crystal & system & theory & Si-N Wiberg bond order (bond to the leaving group) & intrinsic atomic orbital charge on the central Si [e] & intrinsic atomic orbital charge on the leaving N [e] \\
\hline
second transition state in the aqueous cleavage of the Si-N bond of Si(OH)3-NH2 (a cluster model of silicon nitride) by acid hydrolysis with H3O⁺ & 3 further explicit waters, etchant at 1 mol/L, associative path; at this point: H transfer & ωB97M-V/SMD//B3LYP-D4 & 0.44 & 1.87 & -0.76 \\